DFT results

compound; space group; functional; result
orthorhombic Ca₁₂Ag₅In intermetallic; Immm; r2SCAN meta-GGA; mean formation energy of a set of vacancies 1.00 eV
tetragonal ordered Mg₀.₈Zn₀.₂O; I4/m; G0W0 with the Bethe-Salpeter equation (from r²SCAN); "G0W0-BSE energy of the first direct exciton 6.52 eV; calculated exciton binding energy E_b accounted for in the optical band gap 0.40 eV"
tetragonal SbSc₅Te₄; I4/m; r2SCAN meta-GGA; formation energy -1.3 eV atom⁻¹
Sr2Cu3Ge5; Ibam; RPBE; "HCOO adsorption energy (RPBE) -1.62 eV; ΔE_COOH* − ΔE_HCOO* calculated with RPBE 0.838 eV"